{"formula": "AlKS2", "sg": "I-4m2", "xc": "GGA-PBEsol", "conduction-band effective mass [m0]": 0.41}
{"formula": "VLiRbKTe4", "sg": "I-4", "xc": "r2SCAN+SOC", "conduction-band effective mass [m0]": 1.33}
{"formula": "Ni4ZrTi2Sb4", "sg": "I-42m", "xc": "GGA-PBEsol", "conduction-band effective mass [m0]": 1.36}
{"formula": "Tl2LaAcS4", "sg": "P2/m", "xc": "r²SCAN", "remark": "doubtful", "conduction-band effective mass [m0]": 0.97}
{"formula": "CdK2GeS4", "sg": "C2", "xc": "GGA-PBEsol", "conduction-band effective mass [m0]": 0.34}
{"formula": "CdSrRb2Cl6", "sg": "Fm-3m", "xc": "GGA-PBEsol", "conduction-band effective mass [m0]": 0.38}
{"formula": "PdV2BaO8", "sg": "P-3", "xc": "optB86b-vdW+U", "remark": "doubtful", "conduction-band effective mass [m0]": 3.30}
{"formula": "In4C2SSe", "sg": "I-4", "xc": "mBJ", "conduction-band effective mass [m0]": 0.12}